First-principles data

At the r2SCAN+rVV10 level, a 2D slab of W$_{2}$Mo$_{3}$S$_{5}$Se$_{5}$ in Cm (number of layers: 1) shows a formation energy of -0.8 eV atom⁻¹. According to r2SCAN+rVV10, V4Co3Ru in Im-3m has a formation energy of -0.2 eV atom⁻¹. According to r2SCAN meta-GGA, Mn4VPtC2 in Immm has a formation energy of 0.0 eV atom⁻¹. At the DFT (PBEsol) level, Rb$_{2}$TlTb$_{3}$S$_{6}$ in C2/m shows a formation energy of -1.8 eV atom⁻¹. According to DFT (PBEsol), RhPtCu2 in R3m has a formation energy of 0.0 eV atom⁻¹. At the r2SCAN+rVV10 level, a 2D slab of niobium(IV) sulfide in P-6m2 (number of layers: 1) (remark: doubtful: it includes the strain energy of another functional's geometry) shows a formation energy of -1.2 eV atom⁻¹. According to HSE06 hybrid DFT, HfVO$_{4}$ in P2$_{1}$/c (remark: doubtful: it includes the strain energy of another functional's geometry) has a formation energy of -3.0 eV atom⁻¹. At the r2SCAN+D3(BJ) level, a 2D slab of ScSb$_{3}$Se$_{4}$Te$_{2}$ in Cm (number of layers: 1) shows a formation energy of -0.6 eV atom⁻¹. According to GAM, InGaF$_{6}$ in R-3 (remark: doubtful: it includes the strain energy of another functional's geometry) has a formation energy of -2.7 eV atom⁻¹. According to PET-OMAD-S (machine-learned potential), Hf3Cu4Si4 in Immm has a formation energy of -0.6 eV atom⁻¹. At the MS-PBEl level, Cu$_{3}$Al$_{5}$ in C2/m (remark: doubtful: it includes the strain energy of another functional's geometry) shows a formation energy of -0.1 eV atom⁻¹. According to r2SCAN+rVV10, Ca$_{2}$Cu$_{3}$AlGe$_{4}$ in P-4m2 has a formation energy of -0.4 eV atom⁻¹. According to r2SCAN meta-GGA, La$_{6}$GaSb$_{2}$ in P-62m has a formation energy of -0.9 eV atom⁻¹. According to PET-OMat-S (machine-learned potential), Ca$_{3}$Au$_{3}$PSb$_{2}$ in P-62m has a formation energy of -0.7 eV atom⁻¹. According to DFT (PBEsol), Sc$_{5}$Zn$_{4}$Al in P4/mmm has a formation energy of -0.4 eV atom⁻¹. At the DFT (PBEsol) level, Pd10Au2SbAs in I4/mmm shows a formation energy of -0.2 eV atom⁻¹.